DFT results

With r²SCAN, we obtain for KRbLaBiSe4 in #10 a cell volume per atom of 32.6 Å3/atom.
Calculations on Zr6NiGa2 in P-62m with HSE yield a cell volume per atom of 19.9 Å3/atom.
Calculations on Ti2CuPdAl2 in #12 with PBEsol+SOC yield a net spin moment of 0.34 μB per atom.
With GGA-PBEsol, we obtain for Na3Sr3AsSb2 in #189 a calculated Eg^dir of 0.986 eV.
Calculations on Ta3Zn in #223 with HSE yield a bulk modulus K of 184 GPa.
Calculations on LaLuZrGa2 in F222 with DFT-LDA (remark: doubtful: it includes the strain energy of another functional's geometry) yield a formation energy referenced to the I4/mmm phases of LaLu2Ga2 and LaZr2Ga2 of 36.96 meV atom⁻¹.
Calculations on Y3ScC2Se2 in #156 with GGA-PBEsol yield a cell volume per atom of 18.7 Å3/atom.
With PBEsol+U, we obtain for zinc silicon nitride in #122 a conduction-band effective mass of 0.37 m_0.
With HSE, we obtain for TaSi2C3 in #156 (remark: without LO-TO splitting) a highest phonon wavenumber at q = 0 (without LO–TO splitting) of 817 1/cm.
Calculations on AsSBr in #2 with rVV10 (remark: without LO-TO splitting) yield a highest phonon wavenumber at q = 0 (without LO–TO splitting) of 309 1/cm.
With GGA-PBEsol, we obtain for dimagnesium titanate in #55 a lowest optical phonon frequency at Γ (imaginary shown as negative) of -52.95 1/cm.
Calculations on B6SbP5 in #157 with GGA-PBEsol yield a calculated E_gap of 0.90 eV.